Task: estimate the PBEsol result for RbNaTa4O12 (F-43m) (remark: doubtful: the cell and its end members may not have kept one structure).
Answer: energy of mixing from RbTa2O6 and NaTa2O6 in the Fd-3m structure 0.087 meV/atom